DFT results

Q: What does r2SCAN meta-GGA give for a N-on-Si antisite (NSi) in β-Si3N4 (net spin 1 μB at charge 0 and 0 μB at charge -1, in a metastable form at charge 0) (remark: such values missed their lab check)?
A: The emission FWHM at 0 K for electron capture in charge state 0 is 0.64 eV.

Task: estimate the r2SCAN meta-GGA result for the S-vacancy pair (SO–VO) in alpha-quartz SiO2 (net spin 1 μB at charge +1 and 0 μB at charge 0, in a metastable form at charge 0) (remark: one charge is never the lowest (negative U); such values missed their lab check).
Answer: emission FWHM at 0 K for electron capture in charge state +1 0.64 eV and 0 K emission peak width (FWHM) for capture of a VBM hole by the 0 charge state 0.65 eV

Task: estimate the r2SCAN meta-GGA result for Tc on Hf's site in monoclinic HfO2 (P21/c) (net spin 1 μB at charge +2 and 2 μB at charge +1) (remark: such values missed their lab check).
Answer: emission FWHM at 0 K for electron capture in charge state +2 0.50 eV

Q: What does HISS give for Be on C's site in 4H-SiC (P63mc) (on the quasi-cubic site of C, net spin 1 μB at charge -1 and 0 μB at charge -2) (remark: the same atoms are lower as another defect; such values missed their lab check)?
A: The emission FWHM at 0 K for electron capture in charge state -1 is 0.42 eV and the 0 K emission peak width (FWHM) for capture of a VBM hole by the -2 charge state is 0.41 eV.